Computed values

r2SCAN ΔSCF predicts that the oxygen–hydrogen complex (O_i–H_i) in diamond-cubic Ge (Fd-3m) (at the measured lattice, charge +1, atom: Ge with 1 O at 1.91 Å and 3 Ge at 2.42 to 2.44 Å, 1.9 Å from the defect) (remark: such values missed their lab check; one k-point can split like atoms by about 0.3 eV; it made Ge-O's shifts about four times too small) has a Ge 2p XPS chemical shift relative to the defect-free host of 0.83 eV.